Simulation summary

When monoclinic Hf$_{3}$S$_{2}$Se$_{2}$Te$_{2}$ in C2/m is calculated with r2SCAN+D3(BJ), the ΔH$_{f}$ is -1.47 eV atom⁻¹.
We ran PBEsol on tetragonal GeSc$_{2}$Te$_{4}$ in I$\bar{4}$m2 (remark: doubtful: it includes the strain energy of another functional's geometry) and found that its ΔH$_{f}$ is -0.81 eV atom⁻¹.
We ran SevenNet-l3i5 (machine-learned potential) on TiPtNiAl3 in Amm2 (remark: doubtful: it relaxed to a cell whose proportions differ from the given one's by over 8%) and found that its ΔH$_{f}$ is -0.70 eV atom⁻¹.
When a nanosheet of monoclinic LuNbSe$_{6}$ in Pm (1 layer thick) is calculated with PBE+D3(BJ), the ΔH$_{f}$ is -0.79 eV atom⁻¹.
When tetragonal Sr$_{2}$ZrTiO$_{6}$ in P4mm is calculated with PBEsol (remark: doubtful: it includes the strain energy of another functional's geometry), the ΔH$_{f}$ is -3.30 eV atom⁻¹.
We ran PBE on TaW3Ag in Cm and found that its ΔH$_{f}$ is 0.32 eV atom⁻¹.
We ran PBE on Ba2CaZr3O9 in Amm2 and found that its ΔH$_{f}$ is -3.25 eV atom⁻¹.
We ran RPBE on monoclinic ScInAl$_{2}$N$_{4}$ in Pm (remark: doubtful: it includes the strain energy of another functional's geometry) and found that its ΔH$_{f}$ is -0.89 eV atom⁻¹.
When TiOCl (Pmmn) is measured, the formation enthalpy is -184.2 kcal/mol (298 K). When orthorhombic titanium(III) oxychloride in Pmmn is calculated with MACE-MPA-0 (machine-learned potential) (remark: doubtful: it includes the strain energy of another functional's geometry), the ΔH$_{f}$ is -2.42 eV atom⁻¹.
We ran PBE on a nanosheet of tetragonal lithium hydroxide in P4/nmm (1 layer thick) (remark: doubtful: it includes the strain energy of another functional's geometry) and found that its ΔH$_{f}$ is -1.54 eV atom⁻¹.
We ran rev-vdW-DF2 on orthorhombic Al$_{2}$BN$_{3}$ in Amm2 and found that its ΔH$_{f}$ is -1.09 eV atom⁻¹.
When a nanosheet of monoclinic In$_{5}$GaSe$_{6}$ in Cm (1 layer thick) is calculated with PBE+D3(BJ), the ΔH$_{f}$ is -0.42 eV atom⁻¹.
When NaLiLa2Ti4O12 in I4/mmm is calculated with MACE-MPA-0 (machine-learned potential), the ΔH$_{f}$ is -3.18 eV atom⁻¹.
We ran MACE-MPA-0 (machine-learned potential) on monoclinic VCo$_{2}$NiSi$_{2}$ in P2$_{1}$/m and found that its ΔH$_{f}$ is -0.52 eV atom⁻¹.
We ran SevenNet-0 (machine-learned potential) on triclinic Li3Ga2AlSO5 in P1 and found that its ΔH$_{f}$ is -1.95 eV atom⁻¹.
We ran SCAN on monoclinic In$_{3}$PAsSb in Cm (remark: doubtful: it includes the strain energy of another functional's geometry) and found that its ΔH$_{f}$ is -0.25 eV atom⁻¹.
When orthorhombic ordered W$_{0.5}$Mo$_{0.5}$O$_{3}$ in Amm2 is calculated with LDA (remark: doubtful: it includes the strain energy of another functional's geometry), the ΔH$_{f}$ is -2.27 eV atom⁻¹.
When Al2NP in R3m is calculated with r²SCAN (remark: doubtful: it includes the strain energy of another functional's geometry), the ΔH$_{f}$ is -0.83 eV atom⁻¹.
We ran r2SCAN+rVV10 on orthorhombic ordered Hf$_{0.5}$Ti$_{0.5}$Ge in Amm2 (remark: doubtful: it includes the strain energy of another functional's geometry) and found that its ΔH$_{f}$ is -0.49 eV atom⁻¹.
When trigonal WMoPt$_{3}$Al$_{7}$ in P312 is calculated with PBE, the ΔH$_{f}$ is -0.41 eV atom⁻¹.
We ran PET-MAD-S 1.6+D3(BJ) (machine-learned potential) on a sheet of Bi4Te5S and found that its ΔH$_{f}$ is -0.24 eV atom⁻¹.
When ZnO (hexagonal, P63mc) is measured, the formation enthalpy is -348 kJ/mol (293 K). When tetragonal zinc oxide in P4$_{2}$/mnm is calculated with WC (remark: doubtful: it includes the strain energy of another functional's geometry), the ΔH$_{f}$ is -1.43 eV atom⁻¹.
We ran PET-MAD-S 1.6 (machine-learned potential) on monoclinic ordered Ge$_{0.1}$Si$_{0.9}$ in Cm and found that its ΔH$_{f}$ is 0.00 eV atom⁻¹.
When monoclinic TaVNb$_{2}$Se$_{10}$ in Pm is calculated with PBEsol, the ΔH$_{f}$ is -0.34 eV atom⁻¹.